Simulation summary

With DFT-r2SCAN, we obtain for the cadmium rhodium chloride CdRhCl6 [R-3] a calculated energy gap of 0.0 eV.
Calculations on Hf2PtS2Se4 [Cm] (under uniaxial strain of -1% in the [001] direction) with GW (G₀W₀@PBEsol) yield a calculated energy gap of 1.5 eV.